When a Sb atom occupying a N lattice site (SbN) in β-Si₃N₄ (at the N site with 3 Si neighbors (average distance 1.74 Å), spin moment 1 μB in the +1 charge state and 0 μB in the 0 charge state) is calculated with DFT-HSE06 (remark: it has rearranged away from the named sites; one charge is never the lowest (negative U); such values missed their lab check), the E(q = +1, R_eq of q = 0) − E(q = +1, R_eq of q = +1) is 1.14 eV, the mean number of phonons emitted (Huang–Rhys factor) on relaxing in charge state +1 from the charge 0 geometry is 22, the effective phonon energy ħΩ in charge state +1, along the +1/0 configuration coordinate is 46 meV, the E(q = 0, R_eq of q = +1) − E(q = 0, R_eq of q = 0) is 1.26 eV, the mean number of phonons emitted (Huang–Rhys factor) on relaxing in charge state 0 from the charge +1 geometry is 25 and the effective phonon energy ħΩ in charge state 0, along the +1/0 configuration coordinate is 45 meV.
We ran HSE06 on r2SCAN geometries on a Zn atom (bonded to 4 O; 2.80 Å from the defect) at an O vacancy holding two H (charge 0; as two H on metals; the missing O was bonded to 4 In; nearest metals In at 2.1 Å, In at 2.3 Å, In at 2.3 Å, In at 2.5 Å and Zn at 3.5 Å) in low-density amorphous InGaZnO₄ (5.53 g/cm³) (remark: such values missed their lab check; a learned potential made the glass; the structure isn't a minimum in HSE06) and found that its ⁶⁷Zn quadrupolar coupling constant C_Q is 11.9 MHz.
We ran PBEsol ΔSCF on r2SCAN+rVV10 geometries on an N atom (in NH2; bonded to 2 H, and to Si of the surface; donating an H bond to N; one of 2 alike) of reacted N2H4 (split into 2 × NH2 (on Si)) on bare NiSi(010), in the setting Pnma, whose b is the shortest axis (coverage 0.89 per nm²) (remark: its lab check passed, but had no case like this; the thin slab distorts; the surface is metastable, as it has a lower form; other products may be lower) and found that its N 1s core-level binding energy relative to E_F (calibrated against one experimental peak) is 397.77 eV.
When hydrogen interstitial close to the amorphous Al₂O₃/amorphous InGaZnO₄ interface (within amorphous Al₂O₃, 5.2 Å off interface 2, attached to 1 O in charge state q = +1, to 3 Al in charge state q = -1) is calculated with HISS (remark: one site in one model; its depth differs with its charge; the same calculation in HSE06 missed its lab check), the U_eff (q = 0) is -3.61 eV.
When a free-standing HfO₂ slab (parent phase: polar orthorhombic Pca21, orientation: (001), cation layers: 4) (P ∥ c, OH⁻(ads) on the P+ face and H⁺(ads) on the P− face, 1 of each per 26 Å² cell) is calculated with one-shot HSE06 on r2SCAN+rVV10 orbitals and geometries (remark: this method missed its lab check; sensitive to the arrangement of H; the k-mesh can miss a band edge), the ionization energy (IE) from the bulk VBM at the face with positive polarization charge is 7.76 eV and the E_vac − E_VBM(bulk) at the negative polar surface is 7.78 eV.
We ran rev-vdW-DF2 on the reaction Ir(MeCp)(cod)* → Ir(cod)* + (MeCp)* on Ir(211) (cod: 1,5-cyclooctadiene) (remark: this method missed its lab check) and found that its activation energy from the adsorbed reactant is 0.29 eV and its E_a,app (from the gas-phase reactant) is -4.08 eV.
When isopropoxodimethylaluminium adsorbed on a full inhibitor layer of acetylacetone (enol) (bound by Hacac + OH* → C5H7O2* + H2O; 3.6 per nm²) on non-crystalline Al₂O₃ with 7.2 surface OH groups per square nanometer (supercell area of 1.11 nm²) is calculated with transition-state theory on HSE06-D3(BJ)//r2SCAN+rVV10 (remark: not checked against measurements; one patch of a glass that a learned potential made; the slab has a lower form; with estimated vibrations), the Arrhenius E_des for intact molecular desorption at 250 °C is 1.53 eV, the decadic logarithm of the molecular desorption rate constant in s⁻¹ at 150 °C is 3.2, the decadic logarithm of the molecular desorption rate constant in s⁻¹ at 250 °C is 6.7 and the decadic logarithm of the molecular desorption rate constant in s⁻¹ at 350 °C is 9.1.
We ran transition-state theory on rev-vdW-DF2//r2SCAN+rVV10 on the reaction [C3H7O]* + Hf(NMe2)4 → NMe2* + [C3H7O]Hf(NMe2)3 (Hf(NMe2)4 = tetrakis(dimethylamido)hafnium) at a full inhibitor layer of isopropanol (bound by iPrOH → C3H7O* + ½ H2; 3.8 per nm²), less one molecule per cell, on Ru(0001) (clean surface) (surface cell area 1.57 nm², p = 10 Pa) (remark: not checked against measurements; from a constrained structure, not a true saddle; the top may be a constrained point on the way into the layer; with estimated vibrations) and found that its log10(k/s⁻¹) from the adsorbed state at 250 °C is 9.3.
When free-standing defect-free graphene with one W adatom, at 6% biaxial tensile strain is calculated with r2SCAN+rVV10 (remark: not checked against measurements; assumes that the spin changes freely), the energy barrier for passing through the monolayer from the landing site is 1.83 eV.
When the gas-phase dissociative ionization e⁻ + HfCl3(OSiMe3) → HfCl3 + OSiMe3⁺ (rearranged) + 2 e⁻ is calculated with PBE0-D3(BJ)//ωB97X-D3(BJ) (remark: not checked against measurements), the 0 K thermochemical threshold energy is 12.07 eV.
We ran optB88-vdW//rev-vdW-DF2 on the decomposition of surface-bound SiH₃CH₃ to surface-bound CH₃ and SiH₃ on silicon-terminated NbSi₂(10-12) (remark: not checked against measurements) and found that its reaction energy for separately adsorbed reactants and products is -0.46 eV.
We ran r2SCAN+rVV10 on rescaled rev-vdW-DF2 geometries on inward O diffusion at Rh(111) (most weakly bound atom of a 10.6 atoms/nm² O adlayer (6 per cell), the rest remaining adsorbed, from its most stable subsurface site within 2.15 Å of the surface to its most stable site at a depth of 2.15–4.3 Å) (remark: not checked against measurements; the slab may have a lower magnetic state) and found that its overall barrier height excluding zero-point energy is 2.11 eV.